Simulation summary

Cr2SmSi2 [I4/mmm, #139]
functional: DFT (r2SCAN)
Drude plasma frequency: 3.05 eV
root-mean-square Fermi velocity: 3.76 ×10⁵ m/s
ρ<sub>0λ</sub> product: 21.6 ×10⁻¹⁶ Ω m²
lowest free-carrier plasma energy: 2.63 eV
highest plasma frequency ω<sub>p</sub> in any direction: 3.24 eV
ρ<sub>0λ</sub> along the best axis: 19.8 ×10⁻¹⁶ Ω m²

Bi<sub>2</sub>Y<sub>3</sub>Se [#164]
functional: r2SCAN+rVV10
Drude plasma frequency: 3.27 eV
root-mean-square Fermi velocity: 6.42 ×10⁵ m/s
ρ<sub>0λ</sub> product: 30.1 ×10⁻¹⁶ Ω m²
lowest free-carrier plasma energy: 2.38 eV
highest plasma frequency ω<sub>p</sub> in any direction: 3.64 eV
ρ<sub>0λ</sub> along the best axis: 24.5 ×10⁻¹⁶ Ω m²

Sc<sub>4</sub>BBr<sub>6</sub> [#55]
functional: r2SCAN+rVV10
Drude plasma frequency: 1.43 eV
root-mean-square Fermi velocity: 2.56 ×10⁵ m/s
ρ<sub>0λ</sub> product: 63.1 ×10⁻¹⁶ Ω m²
lowest free-carrier plasma energy: 0.52 eV
highest plasma frequency ω<sub>p</sub> in any direction: 2.36 eV
ρ<sub>0λ</sub> along the best axis: 23.9 ×10⁻¹⁶ Ω m²

terbium arsenide [#225]
functional: DFT (r2SCAN)
Drude plasma frequency: 2.04 eV
root-mean-square Fermi velocity: 6.86 ×10⁵ m/s
ρ<sub>0λ</sub> product: 83.0 ×10⁻¹⁶ Ω m²

In<sub>3</sub>La [#194]
functional: DFT (r2SCAN)
Drude plasma frequency: 3.96 eV
root-mean-square Fermi velocity: 6.90 ×10⁵ m/s
ρ<sub>0λ</sub> product: 23.0 ×10⁻¹⁶ Ω m²
lowest free-carrier plasma energy: 3.71 eV
highest plasma frequency ω<sub>p</sub> in any direction: 4.42 eV
ρ<sub>0λ</sub> along the best axis: 18.7 ×10⁻¹⁶ Ω m²

Sc2Pd3Sn [P-3m1]
functional: DFT (r2SCAN)
Drude plasma frequency: 3.09 eV
root-mean-square Fermi velocity: 3.65 ×10⁵ m/s
ρ<sub>0λ</sub> product: 20.4 ×10⁻¹⁶ Ω m²
lowest free-carrier plasma energy: 3.06 eV
highest plasma frequency ω<sub>p</sub> in any direction: 3.11 eV
ρ<sub>0λ</sub> along the best axis: 19.8 ×10⁻¹⁶ Ω m²

Zn<sub>2</sub>CuPd<sub>4</sub>La [#166]
functional: DFT (r2SCAN)
Drude plasma frequency: 4.40 eV
root-mean-square Fermi velocity: 5.62 ×10⁵ m/s
ρ<sub>0λ</sub> product: 15.0 ×10⁻¹⁶ Ω m²
lowest free-carrier plasma energy: 4.37 eV
highest plasma frequency ω<sub>p</sub> in any direction: 4.47 eV
ρ<sub>0λ</sub> along the best axis: 14.9 ×10⁻¹⁶ Ω m²

Cr<sub>7</sub>Mo [#166]
functional: DFT (r2SCAN)
Drude plasma frequency: 2.02 eV
root-mean-square Fermi velocity: 3.70 ×10⁵ m/s
ρ<sub>0λ</sub> product: 49.0 ×10⁻¹⁶ Ω m²
lowest free-carrier plasma energy: 1.99 eV
highest plasma frequency ω<sub>p</sub> in any direction: 2.04 eV
ρ<sub>0λ</sub> along the best axis: 48.7 ×10⁻¹⁶ Ω m²

Mg8Ir2Bi [Cm]
functional: DFT (r2SCAN)
Drude plasma frequency: 3.62 eV
root-mean-square Fermi velocity: 5.57 ×10⁵ m/s
ρ<sub>0λ</sub> product: 22.8 ×10⁻¹⁶ Ω m²
lowest free-carrier plasma energy: 2.78 eV
highest plasma frequency ω<sub>p</sub> in any direction: 4.11 eV
ρ<sub>0λ</sub> along the best axis: 16.8 ×10⁻¹⁶ Ω m²

ZnAu<sub>2</sub>Ba<sub>6</sub> [#69]
functional: r2SCAN+rVV10
Drude plasma frequency: 3.18 eV
root-mean-square Fermi velocity: 4.22 ×10⁵ m/s
ρ<sub>0λ</sub> product: 21.7 ×10⁻¹⁶ Ω m²
lowest free-carrier plasma energy: 3.00 eV
highest plasma frequency ω<sub>p</sub> in any direction: 3.49 eV
ρ<sub>0λ</sub> along the best axis: 17.4 ×10⁻¹⁶ Ω m²

ScRh6Sb4 [P-6m2]
functional: DFT (r2SCAN)
Drude plasma frequency: 2.33 eV
root-mean-square Fermi velocity: 2.59 ×10⁵ m/s
ρ<sub>0λ</sub> product: 26.4 ×10⁻¹⁶ Ω m²
lowest free-carrier plasma energy: 2.19 eV
highest plasma frequency ω<sub>p</sub> in any direction: 2.57 eV
ρ<sub>0λ</sub> along the best axis: 23.0 ×10⁻¹⁶ Ω m²

Ta<sub>6</sub>O<sub>13</sub> [#12]
functional: DFT (r2SCAN)
Drude plasma frequency: 2.80 eV
root-mean-square Fermi velocity: 3.55 ×10⁵ m/s
ρ<sub>0λ</sub> product: 25.7 ×10⁻¹⁶ Ω m²
lowest free-carrier plasma energy: 0.73 eV
highest plasma frequency ω<sub>p</sub> in any direction: 4.28 eV
ρ<sub>0λ</sub> along the best axis: 11.9 ×10⁻¹⁶ Ω m²